Relaxed structures from a DFT study of these cases:
- H2 adsorbed on a full inhibitor layer of ethanol (bound by EtOH + OH* → C2H5O* + H2O; 5.7 per nm²) on wurtzite CoO(0001) with 5.7 bridging OH per nm² (a model of cobalt's native oxide)
- the reaction C2H5O* + H2 → EtOH + H* at a full inhibitor layer of ethanol (bound by EtOH + OH* → C2H5O* + H2O; 5.7 per nm²) on wurtzite CoO(0001) with 5.7 bridging OH per nm² (a model of cobalt's native oxide)

They can include metastable forms and reference structures, such as a clean host or a free molecule. Learned potentials proposed many of the starting structures, and made any amorphous part.

A slab (C14Co48H44O55), relaxed in r2SCAN+rVV10 with the first 40 atoms held:
161
Lattice="12.7368 0 0 -6.3684 11.0304 0 0 0 27.5" pbc="T T F"
H 1.754 0.906 6
H 8.122 0.905 6.001
H 0.161 3.662 6
H 6.529 3.664 6.001
H -1.429 6.42 6.001
H 4.937 6.42 6
H -3.023 9.176 6.001
H 3.343 9.177 6.001
O 1.616 0.841 6.953
O 7.983 0.842 6.953
O 4.662 0.851 7.036
O 11.029 0.853 7.035
O 0.023 3.599 6.952
O 3.07 3.609 7.035
O 6.391 3.6 6.953
O 9.437 3.61 7.036
O -1.568 6.356 6.953
O 1.477 6.366 7.035
O 4.799 6.357 6.953
O 7.845 6.368 7.035
O -3.161 9.113 6.953
O -0.115 9.124 7.035
O 3.206 9.114 6.953
O 6.253 9.125 7.036
Co -0.131 1.685 7.573
Co 6.237 1.686 7.574
Co -1.722 4.443 7.574
Co 4.645 4.444 7.574
Co -3.314 7.199 7.574
Co 3.053 7.201 7.574
Co -4.906 9.958 7.574
Co 1.461 9.959 7.574
Co 3.227 1.888 7.74
Co 9.595 1.89 7.74
Co 1.635 4.645 7.739
Co 8.002 4.647 7.74
Co 0.044 7.403 7.741
Co 6.411 7.405 7.739
Co -1.549 10.16 7.74
Co 4.818 10.162 7.739
O 6.305 1.806 9.529
O -0.066 1.905 9.51
O -1.629 4.568 9.545
O 4.807 4.612 9.505
O 3.1 7.283 9.517
O -3.172 7.405 9.481
O 1.522 10.136 9.548
O -4.905 10.153 9.542
O 3.131 1.795 9.688
O 9.5 1.883 9.689
O 1.585 4.575 9.698
O 8.002 4.593 9.697
O 0.041 7.385 9.703
O 6.364 7.386 9.691
O 4.744 10.048 9.672
O -1.563 10.1 9.694
Co -1.601 6.433 10.131
Co 3.09 9.126 10.133
Co -3.265 9.252 10.093
Co 7.907 0.925 10.24
Co 11.118 0.917 10.194
Co 1.455 0.954 10.248
Co 3.227 3.674 10.245
Co 6.361 3.654 10.155
Co 4.718 6.447 10.167
Co 8.008 6.481 10.224
Co 4.726 0.902 10.333
Co -0.051 3.693 10.304
Co 1.576 6.408 10.434
Co 6.333 9.207 10.426
Co 9.585 3.695 10.456
Co 0 9.201 10.454
O -1.694 6.439 12.032
O 3.081 8.971 12.048
O -3.351 9.267 11.998
O 11.114 0.777 12.092
O 6.49 3.497 12.112
O 4.71 6.439 12.096
O 7.993 0.984 12.232
O 1.365 1.092 12.191
O 3.441 3.672 12.165
O 8.02 6.505 12.174
O 0.023 3.696 12.266
O 4.627 0.858 12.359
O 1.504 6.326 12.393
O -0.019 9.226 12.439
Co 6.279 1.653 12.497
O 9.587 3.697 12.457
O 6.295 9.149 12.462
Co 5.002 4.627 12.714
Co -3.163 7.489 12.699
Co -4.838 10.267 12.724
Co 7.948 4.651 12.765
Co 6.327 7.237 12.836
Co 4.568 10.018 12.803
Co 1.665 10.1 12.765
Co -0.245 1.895 12.938
Co 1.748 4.427 12.872
Co 2.998 1.873 13.022
Co -1.5 4.744 12.951
Co 3.14 7.246 12.967
Co 9.645 1.737 13.083
Co -0.178 7.307 13.075
Co -1.842 10.07 13.092
O 6.43 5.458 13.991
O 3.118 10.741 14.042
O -1.985 8.313 14.072
O -3.594 10.949 14.163
O 11.139 2.05 14.353
O 2.251 3.132 14.422
O -0.615 5.848 14.354
H 3.358 7.324 14.537
H 3.811 4.451 14.828
H 1.301 5.933 15.104
H 6.535 10.492 15.067
H 0.511 4.362 15.232
C 3.15 3.723 15.342
C 0.341 5.439 15.319
H -5.151 9.088 15.322
H 7.252 0.066 15.441
H 4.587 2.097 15.383
H -1.61 3.831 15.413
C 6.524 5.315 15.405
H 8.685 5.341 15.464
C -2.097 8.278 15.483
C 2.998 10.686 15.453
C -4.135 11.004 15.477
H 8.258 1.506 15.62
C 11.071 2.746 15.584
C -5.353 10.113 15.649
H 1.941 1.004 15.694
H 6.448 4.249 15.655
H 7.931 6.929 15.663
H -1.982 7.243 15.812
H -3.095 8.616 15.782
H -0.043 8.857 15.798
H 2.907 9.637 15.766
H -1.192 10.207 15.808
H 10.282 0.061 15.9
C 8.161 0.454 15.908
H 5.675 5.83 15.871
C 7.837 5.87 15.914
H 10.093 2.553 16.044
H 0.411 2.461 16.069
C 4.018 2.721 16.083
H 2.582 4.314 16.074
C -1.045 9.165 16.113
H -3.363 10.725 16.206
C -0.568 2.303 16.528
H 3.42 2.064 16.713
H 4.726 3.25 16.724
C -0.061 5.767 16.747
H -5.663 10.081 16.698
H -0.671 1.241 16.759
H -0.076 6.841 16.925
H 8.035 0.404 16.993
H -1.049 5.363 16.982
H 7.911 5.768 17
H -1.091 9.126 17.205
H 0.659 5.323 17.44
H -0.61 2.865 17.464

A slab (C14Co48H44O55), relaxed in r2SCAN+rVV10 with the first 40 atoms held:
161
Lattice="12.7368 0 0 -6.3684 11.0304 0 0 0 27.5" pbc="T T F"
H 1.754 0.906 6
H 8.122 0.905 6.001
H 0.161 3.662 6
H 6.529 3.664 6.001
H -1.429 6.42 6.001
H 4.937 6.42 6
H -3.023 9.176 6.001
H 3.343 9.178 6.001
O 1.616 0.842 6.953
O 7.983 0.842 6.953
O 4.662 0.851 7.036
O 11.029 0.853 7.035
O 0.023 3.598 6.952
O 3.07 3.609 7.035
O 6.391 3.6 6.953
O 9.437 3.61 7.036
O -1.568 6.356 6.953
O 1.477 6.366 7.036
O 4.799 6.357 6.953
O 7.845 6.368 7.035
O -3.161 9.113 6.953
O -0.115 9.124 7.035
O 3.206 9.114 6.953
O 6.253 9.126 7.036
Co -0.131 1.685 7.573
Co 6.238 1.686 7.574
Co -1.722 4.443 7.574
Co 4.645 4.444 7.574
Co -3.314 7.199 7.574
Co 3.053 7.201 7.574
Co -4.906 9.958 7.574
Co 1.46 9.959 7.574
Co 3.228 1.888 7.74
Co 9.595 1.89 7.74
Co 1.635 4.645 7.739
Co 8.002 4.647 7.74
Co 0.044 7.403 7.741
Co 6.411 7.405 7.739
Co -1.55 10.16 7.74
Co 4.818 10.162 7.739
O 6.303 1.79 9.526
O -0.071 1.913 9.513
O -1.623 4.575 9.546
O 4.818 4.565 9.49
O 3.112 7.287 9.518
O -3.207 7.377 9.498
O 1.513 10.14 9.543
O -4.894 10.157 9.533
O 3.13 1.78 9.683
O 9.505 1.895 9.694
O 1.59 4.603 9.709
O 8.006 4.628 9.707
O 0.059 7.368 9.716
O 6.376 7.396 9.682
O -1.568 10.082 9.692
O 4.745 10.061 9.666
Co 6.388 3.638 10.139
Co -1.609 6.44 10.131
Co 4.75 6.419 10.078
Co 3.092 9.141 10.102
Co -3.272 9.232 10.094
Co 7.912 0.929 10.234
Co 11.12 0.922 10.213
Co 1.449 0.951 10.243
Co 3.221 3.661 10.229
Co 4.723 0.886 10.332
Co -0.044 3.702 10.306
Co 7.979 6.497 10.336
Co -0.001 9.192 10.446
Co 6.338 9.214 10.418
Co 9.582 3.715 10.457
Co 1.601 6.424 10.48
O 4.758 6.247 11.98
O -1.687 6.459 12.04
O 3.05 8.997 12.018
O -3.349 9.258 12.001
O 11.11 0.754 12.11
O 6.531 3.464 12.086
O 3.412 3.606 12.145
O 8.007 0.983 12.226
O 1.343 1.068 12.187
O 0.042 3.715 12.272
O 7.906 6.551 12.294
O 4.635 0.833 12.36
O -0.018 9.215 12.436
O 6.302 9.159 12.409
Co 6.287 1.635 12.495
O 9.581 3.731 12.46
O 1.636 6.378 12.482
Co 4.995 4.505 12.712
Co -3.2 7.47 12.694
Co -4.844 10.244 12.727
Co 7.92 4.669 12.797
Co 3.355 7.269 12.812
Co 4.572 9.983 12.843
Co 1.646 10.115 12.758
Co -0.251 1.903 12.935
Co 1.781 4.43 12.878
Co -1.493 4.757 12.944
Co 2.981 1.816 13.008
Co 9.649 1.755 13.049
Co 6.117 7.269 13.009
Co -0.15 7.308 13.072
Co -1.843 10.047 13.09
O 6.348 5.317 14.032
H 4.555 7.706 13.989
O -1.988 8.29 14.067
O 3.092 10.697 14.058
O -3.609 10.932 14.183
O 11.115 2.057 14.344
O -0.565 5.85 14.348
O 2.223 3.088 14.387
H 4.955 2.996 14.843
H 1.354 5.899 15.094
H 6.519 10.609 15.081
H 0.529 4.351 15.242
C 0.38 5.431 15.316
H 7.209 0.101 15.413
H -1.605 3.858 15.373
C 6.514 5.339 15.443
H 8.674 5.437 15.411
H 7.878 7.013 15.408
H -5.248 9.154 15.375
C 2.952 3.438 15.548
C -2.108 8.261 15.475
C 2.952 10.699 15.464
C -4.13 11.009 15.503
H 8.231 1.534 15.551
H 4.146 1.627 15.615
C 11.04 2.778 15.559
H 3.143 4.523 15.564
H 2.013 1.023 15.744
C 4.281 2.708 15.66
C -5.398 10.194 15.68
H 6.5 4.314 15.83
C 7.825 6.001 15.816
H -1.985 7.229 15.813
H -3.112 8.589 15.769
H -0.063 8.866 15.797
H 2.844 9.666 15.827
H -1.226 10.201 15.802
H 10.233 0.08 15.911
C 8.117 0.495 15.877
H 5.67 5.877 15.894
H 10.047 2.624 16.003
H 0.352 2.389 16.053
C -1.07 9.161 16.111
H -3.373 10.67 16.223
H 2.351 3.218 16.445
C -0.629 2.316 16.528
H 4.776 2.957 16.602
C -0.01 5.784 16.741
H -5.72 10.198 16.726
H 11.945 1.274 16.81
H 7.943 6.061 16.901
H -0.023 6.861 16.902
H 7.978 0.486 16.961
H -0.999 5.387 16.986
H -1.118 9.123 17.202
H -0.628 2.924 17.435
H 0.713 5.347 17.435
